Calculated properties

tetragonal Be$_{4}$Cu$_{3}$Pd (I4/mmm) was studied in r²SCAN, where its density equals 6.90 g/cm³, its energy above competing phases equals 17 meV/atom, its cohesive energy equals 4.08 eV/atom and its states at Fermi level equals 0.27 per eV per atom.

Within r2SCAN+rVV10, Th3P4-type Th$_{3}$As$_{4}$ is found to have a density of 9.45 g/cm³ and a cohesive energy of 6.01 eV/atom.

SrCaPbZr3O9 (Pnma) was studied in r²SCAN, where its density equals 6.10 g/cm³ and its cohesive energy equals 6.57 eV/atom.

Experimentally, Co2P (Pnma) has a density of 7.55 g/cm³ (X-ray). Co2P (Fm-3m) was studied in r²SCAN, where its density equals 7.43 g/cm³, its energy above competing phases equals -95 meV/atom, its cohesive energy equals 4.73 eV/atom and its states at Fermi level equals 0.44 per eV per atom.

Within optB86b-vdW, trigonal HgPd$_{2}$ (P$\bar{3}$m1) is found to have a density of 13.66 g/cm³, an energy above competing phases of 132 meV/atom and a states at Fermi level of 0.49 per eV per atom.

YAgO2 (R-3m) was studied in r²SCAN, where its density equals 5.76 g/cm³ and its cohesive energy equals 5.65 eV/atom.

rhombohedral Bi$_{3}$LaGe$_{3}$Se$_{3}$S$_{9}$ (R3c) was studied in r²SCAN, where its density equals 5.33 g/cm³, its energy above competing phases equals 46 meV/atom and its cohesive energy equals 3.64 eV/atom.

Within r²SCAN, rhombohedral SnHgF$_{6}$ (R$\bar{3}$) is found to have a density of 5.91 g/cm³, an energy above competing phases of -32 meV/atom and a cohesive energy of 3.42 eV/atom.

tetragonal ZnCu$_{2}$Pt$_{3}$H$_{2}$ (P4/mmm) was studied in PBEsol, where its density equals 14.98 g/cm³, its energy above competing phases equals 40 meV/atom and its states at Fermi level equals 0.25 per eV per atom.

Within r²SCAN, tetragonal Al$_{3}$Ta$_{5}$ (P$\bar{4}$m2) is found to have a density of 12.00 g/cm³, an energy above competing phases of 125 meV/atom, a cohesive energy of 6.50 eV/atom and a states at Fermi level of 0.50 per eV per atom.

Within r²SCAN, BeAl4B7 (P-6m2) is found to have a density of 3.08 g/cm³, an energy above competing phases of 90 meV/atom, a cohesive energy of 5.10 eV/atom and a states at Fermi level of 0.11 per eV per atom.

Within r²SCAN, monoclinic V$_{2}$Hg$_{3}$O$_{6}$ (P2$_{1}$/c) is found to have a density of 7.11 g/cm³, an energy above competing phases of 7 meV/atom and a cohesive energy of 4.23 eV/atom.

Ac4SbS3 (I4/mmm) was studied in r²SCAN, where its density equals 7.46 g/cm³, its energy above competing phases equals 61 meV/atom, its cohesive energy equals 5.23 eV/atom and its states at Fermi level equals 0.46 per eV per atom.

Within r²SCAN, cubic CoMn (Pm$\bar{3}$m) is found to have a density of 8.25 g/cm³, a cohesive energy of 4.08 eV/atom and a states at Fermi level of 0.738 per eV per atom.

orthorhombic InNa$_{5}$Se$_{4}$ (Pbca) was studied in r2SCAN+rVV10, where its density equals 3.17 g/cm³, its energy above competing phases equals 29 meV/atom and its cohesive energy equals 3.06 eV/atom.

rhombohedral Ti$_{2}$Zr$_{5}$N$_{6}$H$_{2}$ (R$\bar{3}$m) was studied in r²SCAN, where its density equals 6.56 g/cm³, its energy above competing phases equals 39 meV/atom, its cohesive energy equals 6.39 eV/atom and its states at Fermi level equals 0.34 per eV per atom.

Within r²SCAN, rhombohedral AlZn$_{3}$Au$_{4}$ (R$\bar{3}$m) is found to have a density of 13.37 g/cm³, an energy above competing phases of 29 meV/atom, a cohesive energy of 2.94 eV/atom and a states at Fermi level of 0.21 per eV per atom.

Within r²SCAN, triclinic TlZnLaSr (P$\bar{1}$) is found to have a density of 6.48 g/cm³, an energy above competing phases of 37 meV/atom, a cohesive energy of 2.72 eV/atom and a states at Fermi level of 0.63 per eV per atom.

orthorhombic GeSiSe$_{3}$ (Imma) was studied in r²SCAN, where its density equals 4.34 g/cm³, its energy above competing phases equals 366 meV/atom, its cohesive energy equals 3.27 eV/atom and its states at Fermi level equals 0.23 per eV per atom.

Mg7Sn2Sb2 (R-3m) was studied in r2SCAN+rVV10, where its density equals 3.82 g/cm³, its energy above competing phases equals 11 meV/atom and its cohesive energy equals 2.65 eV/atom.

tetragonal Au$_{12}$Re$_{3}$WTa$_{8}$ (P4/mmm) was studied in r²SCAN, where its density equals 18.47 g/cm³, its energy above competing phases equals 93 meV/atom, its cohesive energy equals 5.74 eV/atom and its states at Fermi level equals 0.66 per eV per atom.

tetragonal ordered BeTe$_{0.5}$Se$_{0.5}$ (I$\bar{4}$2d) was studied in r²SCAN, where its density equals 4.71 g/cm³, its energy above competing phases equals 28 meV/atom and its cohesive energy equals 3.77 eV/atom.

Within r²SCAN, orthorhombic Al$_{4}$Sc (Cmmm) is found to have a density of 3.00 g/cm³, an energy above competing phases of 35 meV/atom, a cohesive energy of 4.03 eV/atom and a states at Fermi level of 0.29 per eV per atom.

Within r²SCAN, rhombohedral BiY$_{2}$Te (R$\bar{3}$m) is found to have a density of 7.00 g/cm³, an energy above competing phases of 7 meV/atom, a cohesive energy of 4.55 eV/atom and a states at Fermi level of 0.41 per eV per atom.